DFT results

We ran HSE06 on a N–Sc defect pair (N_i–Sc_Al) in AlN (lowest-energy structure taken separately for each charge) (remark: not checked against measurements) and found that its transition level above valence band (0/-1) is 2.57 eV, its pressure coefficient of the transition level's height above the valence band (0/-1) is 4 meV/GPa and its pressure coefficient of the transition level's depth below the conduction band (0/-1) is 40 meV/GPa.
We ran r2SCAN+rVV10 with HSE06 band edges on Sn at the Se position in alpha-GeSe (Pnma) (remark: a charge may not be stable) and found that its transition level above valence band (+4/+2) is 0.11 eV, its transition level below conduction band (+4/+2) is 1.25 eV, its transition level above valence band (+2/0) is 0.24 eV and its transition level below conduction band (+2/0) is 1.11 eV.
We ran HISS on a vacancy–Al defect pair (V_Ga–Al_Ga) in GaN (spin magnetic moments of 2 and 1 μB in charge states -1 and -2, respectively) (remark: this method missed its lab check) and found that its transition level above valence band (-1/-2) is 2.23 eV and its transition level below conduction band (-1/-2) is 1.83 eV.
We ran r2SCAN on Fe at the Ti position in anatase (TiO2) (spin magnetic moments of 4 and 5 μB in charge states 0 and -1, respectively) (remark: this method missed its lab check) and found that its transition level above valence band (0/-1) is 1.02 eV and its transition level below conduction band (0/-1) is 1.50 eV.